Computed values

DFT (PBEsol) predicts that chalcopyrite CuGaS2 [I-42d] (-3% uniaxial strain along [110]) has a me* of 0.12 m_e. In the lab, unstrained CuGaS2 (I-42d) shows an electron mass of 0.13 m_e (phase-shift-difference).
DFT (r2SCAN) gives Ag7Al3 [No. 12] a cell parameter a of 14.55 Å, a unit-cell parameter b of 4.084 Å, a unit-cell parameter c of 5.696 Å, a ρ of 8.401 g/cm³, a mean nearest-neighbour distance of 2.789 Å and a lattice angle β of the conventional cell of 102.4 deg.
hybrid DFT (HSE06) predicts that Zr2Co3Ni [No. 166] (+1.5% biaxial strain in the (10-10) plane, other dimensions held) has a theoretical E_gap of 0.00 eV.
DFT (r2SCAN) predicts that Ti3CoPd2Ge3 [No. 38] (+1% biaxial strain in the (001) plane, other dimensions held) has a mean nearest-neighbour distance of 2.490 Å, a minimum distance from Ti to its nearest neighbors of 2.654 Å and a distance from Ti to its farthest first-shell neighbor of 3.445 Å.
DFT (PBEsol) gives TiGeO4 [No. 82] (on the lattice of SiGeO4) a K0 of 23 GPa.
hybrid DFT (HSE06) predicts that NiPd3InSb [No. 156] has a theoretical E_gap of 0.00 eV.
HSE12 gives Sr2CuZn2Sb3 [No. 194] (at 2 GPa) a theoretical E_gap of 0.37 eV.
PET-OMat-S (machine-learned potential) predicts that Ti2AlN MAX phase (+1.6% uniaxial strain along [0001], other dimensions held) has an E_strain of 3.060 meV per atom and a uniaxial normal stress (compression negative) of 4.475 GPa.